r2SCAN gives LiBaF3 (P63/mmc) a crystallographic density D_x of 5.27 g/cm³ and an atomization energy per atom of 5.02 eV atom⁻¹. As measured, LiBaF3 (Pm-3m) has a density of 5.24 g/cm³ (single crystal). r2SCAN gives YFeN2 (I-42d) a maximum local moment m_max of 3.23 Bohr magnetons and a saturation magnetic polarisation J_s of 0.00 T. r2SCAN+U predicts that CrOF (Pnma) has a net magnetization of 0.00 μB per atom. r2SCAN predicts that Cu2ZnO2 (I-42d) has a cell volume per atom of 12.2 A^3/atom. r2SCAN+rVV10 gives Sn2WO3F4 (P-1) (no spin) a ΔE_f of -2.28 eV atom⁻¹. r2SCAN predicts that Cs3CuO3 (P-1) has a theoretical lowest direct bandgap of 1.41 eV. r2SCAN gives ZrSnCl6 (P31c) a ΔE_f of -1.75 eV atom⁻¹. r2SCAN predicts that Ca3Mg2B14 (I4/mmm) (no spin) has an incompressibility of 118 GPa. r2SCAN gives MnCuGe (P3m1) a crystallographic density D_x of 6.55 g/cm³, an atomization energy per atom of 3.64 eV atom⁻¹ and a density of states at the Fermi level of 0.195 per eV per atom. r2SCAN+U+rVV10 gives LiMoO2 (Fd-3m) a ΔE_f of -2.06 eV atom⁻¹. PBEsol+U+V (U and V by linear response) gives FeF3 (Im-3) (element: Fe) a maximum local magnetic moment (PBEsol+U+V) of 3.98 Bohr magnetons. HSE06, on r2SCAN's cells gives Sr3PCl3 (Pm-3m) a HSE06 gap pressure coefficient ∂E_g/∂p of -67.6 meV per GPa. r2SCAN+D4 gives Cu3Si2Te2O13 (P-1) a ΔE_f of -1.44 eV atom⁻¹. r2SCAN+U gives KFe2O3 (Cm) a theoretical band gap of 0.29 eV. PBE predicts that SrPt2Al (Cmcm) has a net magnetization of 0.00 μB per atom. r2SCAN predicts that CsMgPtF5 (Imma) has a crystallographic density D_x of 5.67 g/cm³, a decomposition energy (negative if stable) of 94 meV/atom and an atomization energy per atom of 4.25 eV atom⁻¹. PBE gives GaVMoO7 (Ama2) a ΔE_f of -2.04 eV atom⁻¹. DD-r2SCANH with spin-orbit coupling predicts that ThGe2O6 (C2/m) has a theoretical band gap of 6.69 eV. r2SCAN+rVV10 gives AgVSe2 (Cm) a crystallographic density D_x of 6.29 g/cm³, a decomposition energy (negative if stable) of 64 meV/atom, an atomization energy per atom of 3.99 eV atom⁻¹ and a density of states at the Fermi level of 0.29 per eV per atom. the Bethe-Salpeter equation (on r2SCAN's bands, from HSE06's gap) gives PbLuO2F (Pnma) (gap: HSE06) an E_opt (lowest bright exciton, band gap from HSE06) of 3.65 eV. r2SCAN gives Rb2SnTeO6 (P-31c) a net magnetization of 0.00 μB per atom. r2SCAN predicts that LuCo4As2 (P42/mnm) has a net magnetization of 0.83 μB per atom. an optimally tuned hybrid (PBE-based) gives vacancy-ordered double perovskite Rb2TiI6 a tuned short-range Hartree–Fock exchange fraction of 42.6 % and a ⟨r²⟩ − ⟨r⟩² of the Wannier function used for tuning of 2.45 Å². PBEsol predicts that ScTiTe2 (P-3m1) has a cell volume per atom of 22.3 A^3/atom.